Simulation summary

Crystal & Case & Functional & Remark & Lowest-formation-energy charge state with the Fermi level at the valence band edge of amorphous InGaZn$_4$O$_7$ [e] & Stable defect charge for the Fermi level at the bottom of the conduction band of amorphous InGaZn$_4$O$_7$ [e] \\
\hline
Zn_Hf near the a-HfO$_2$/a-InGaZn$_4$O$_7$ interface & z = 1.9 Å into a-HfO$_2$ (z = 0 at interface 2), bonding neighbors: 8 O & TASK & one site in one model; shallow levels aren't counted; includes a wider rearrangement of the stack & 0.00 & -2 \\